| formula | symmetry | method | result |
|---|---|---|---|
| Hf4Ru5In | P4/mmm | DFT (r2SCAN) | ΔHf -0.74 eV per atom |
| ScCoRuAl | F-43m | DFT (r2SCAN) | Fermi-level DOS projected onto Sc 3d orbitals (per eV per Sc atom) 0.65; Fermi-level DOS projected onto Co 3d orbitals (per eV per Co atom) 0.98; Fermi-level DOS projected onto Ru 4d orbitals (per eV per Ru atom) 0.85; Fermi-level DOS projected onto Al 3p orbitals (per eV per Al atom) 0.71 |
| IrBi4 | I41/a | r²SCAN+rVV10 | interband imaginary permittivity ε″ at 3 eV 20; interband imaginary permittivity ε″ at 5 eV 7.5 |
| RaMn2O(PO4)2 | C2 | r²SCAN+U | site-averaged Mn spin moment (incl. induced contributions) 4 Bohr magnetons |
| Ba3Ga2N4 | C2/c | r²SCAN shifted to the HSE06 gap | theoretical onset energy in excess of the band gap Eg 0.25 eV; photon energy at which the direct absorption coefficient reaches 10 μm⁻¹ 2.93 eV; α_dir(589 nm) 0.00 per μm; limiting efficiency of a 0.5-micrometre-thick solar cell based on the direct absorption spectrum 8.6 % |
| La2Ru2Ga3 | P-1 | DFT (r2SCAN) | elastic stiffness constant C11 159 GPa; elastic stiffness constant C12 79.0 GPa; elastic stiffness constant C13 89.7 GPa; elastic stiffness constant C22 142 GPa; elastic stiffness constant C23 63.1 GPa; elastic stiffness constant C33 137 GPa |
| CdTaO3F | P2_1/m | hybrid DFT (HSE06) | theoretical Eg^dir 5.55 eV; theoretical band gap including spin-orbit coupling 5.46 eV; theoretical minimum direct band gap with spin-orbit coupling 5.54 eV |
| SmCdTl | P63/mmc | DFT (r2SCAN) | DOS at the Fermi level 0.53 per eV per atom |
| K2NaInBr4 | P2/m | r²SCAN+rVV10 | ΔHf -1.58 eV per atom |
| Ba16Rh3Au5 | Cm | DFT (r2SCAN) | density of states at the Fermi level with spin-orbit coupling 0.64 per eV per atom |
| Ba2Ag4GaSn3 | P-4m2 | DFT (r2SCAN) | volume-normalised absorption cross-section of a small spherical particle in water over 400–700 nm 27 μm²/μm³; volume-normalised absorption cross-section of a small spherical particle in water over 700–1350 nm 6.3 μm²/μm³ |
| Ti5GaAl2 | I4/mmm | DFT (r2SCAN) | reflectance dip wavelength 560 nm; reflectivity at the dip 50 % |